DFT results

When Li₂C₂O₄ [#14] is calculated with HSE06, the calculated E_g (direct) is 5.30 eV, the D_calc is 2.22 g/cm³ and the decomposition energy ΔE_d (compound minus competing phases) is 82 meV/atom.

We ran r²SCAN+U on Ni2FeO4 [C2/m] and found that its net magnetic moment μ is 0.6 μB/atom.

When CaIr3B2 [P6/mmm] is calculated with r²SCAN, the E_form is -0.7 eV per atom.

We ran r²SCAN, on the structure from r²SCAN+rVV10, of the electrons alone on RuSi₄P₄ [#1] and found that its refractive index n (r2SCAN) is 3.671 and its birefringence Δn (r2SCAN) is 0.102.

We ran HSE06 on Cs₃Sr₂Cl₇ [#139] and found that its calculated E_g (direct) is 6.33 eV.

We ran PBE on MnRhP [#62] and found that its D_calc is 7.90 g/cm³, its decomposition energy ΔE_d (compound minus competing phases) is 41 meV/atom, its cohesive energy of the solid is 4.97 eV per atom and its DOS(E_F) is 0.26 per eV per atom.

When CoBe₃ [#59] is calculated with r²SCAN, the E_form is -0.2 eV per atom.

We ran r²SCAN+rVV10 on RbLaTe₄ [#125] and found that its net magnetic moment μ is 0.0 μB/atom.

We ran r²SCAN+rVV10 on Cu₃MoI₃Cl₃ [#148] and found that its calculated E_g (direct) is 0.60 eV.

When Y₂FeBr₂ [#164] is calculated with r²SCAN+rVV10, the D_calc is 4.88 g/cm³, the decomposition energy ΔE_d (compound minus competing phases) is 186 meV/atom, the cohesive energy of the solid is 4.31 eV per atom and the DOS(E_F) is 0.18 per eV per atom.

When Ca₂Hg₂FeO₅ [#166] is calculated with r²SCAN+U, the E_form is -1.9 eV per atom.

When Ca₂FeCrO₆ [#14] is calculated with r²SCAN, the net magnetic moment μ is 0.0 μB/atom.